- amorphous Ga-Zn mixed oxide with a molar Ga-to-Zn ratio of 5:1, Ga atom (with a share of the trapped electrons; neighbours O at 1.91, 1.92 and 1.98 Å; nearest metal Ga at 2.60 Å; 1.38 Å from the defect) at an O vacancy (charge 0; the missing O was bonded to 3 Ga; nearest metals Ga at 1.4 Å, Ga at 1.6 Å, Ga at 2.0 Å, Ga at 2.8 Å and Zn at 3.1 Å): DFT-r2SCAN (remark: a learned potential made the glass) additional s electron count in the atom's sphere compared with its defect-free value 0.13
- amorphous Ga-Zn mixed oxide with a molar Ga-to-Zn ratio of 1:2, Zn atom (with a share of the trapped electrons; neighbours O at 1.93, 2.03 and 2.07 Å; nearest metal Zn at 2.40 Å; 1.83 Å from the defect) at an O vacancy (charge 0; the missing O was bonded to 1 Ga and 3 Zn; nearest metals Zn at 1.7 Å, Zn at 1.8 Å, Zn at 1.9 Å, Ga at 3.0 Å and Zn at 3.2 Å): DFT-r2SCAN (remark: a learned potential made the glass; includes a lasting rearrangement of the glass) additional s electron count in the atom's sphere compared with its defect-free value 0.08
- amorphous In-Ga-Zn oxide (In:Ga:Zn = 1:3:2), In atom (with a share of the trapped electrons; neighbours O at 2.10, 2.21, 2.23 and 2.56 Å; nearest metal Zn at 2.57 Å; 2.73 Å from the defect) at interstitial H (charge -1; as a hydroxyl; nearest metals Zn at 2.4 Å, Zn at 2.4 Å, Zn at 2.4 Å, Ga at 2.6 Å and In at 2.7 Å): DFT-r2SCAN (remark: a learned potential made the glass; metals trap two of the electrons, and in HSE06 such forms are almost never as stable as charge +1; includes a lasting rearrangement of the glass) additional s electron count in the atom's sphere compared with its defect-free value 0.22
- amorphous In-Ga oxide (In:Ga = 1:1), Ga atom (with a share of the trapped electrons; neighbours O at 1.87, 1.89 and 1.89 Å; nearest metal Ga at 2.40 Å; 3.89 Å from the defect) at interstitial H (charge -1; as a hydroxyl; nearest metals Ga at 2.6 Å, In at 2.6 Å, In at 2.6 Å, Ga at 3.1 Å and In at 3.2 Å): DFT-r2SCAN (remark: a learned potential made the glass; it may ionize in a larger cell; metals trap two of the electrons, and in HSE06 such forms are almost never as stable as charge +1; includes a lasting rearrangement of the glass) additional s electron count in the atom's sphere compared with its defect-free value 0.11